| compound | space group | functional | real part of the dielectric constant at a wavelength of 633 nm | imaginary part of the dielectric function at 633 nm |
|---|---|---|---|---|
| hexagonal InAu$_2$Sr | P6$_3$/mmc | r²SCAN | -9.4 | 7.0 |
| tetragonal Bi$_5$Ca$_3$ | I-4m2 | r²SCAN+rVV10 | -13 | 26 |
| orthorhombic Zn$_4$AuLa | Cmcm | r²SCAN | -12 | 14 |
| monoclinic In$_5$S$_7$ | C2/m | r²SCAN | 9.7 | 2.3 |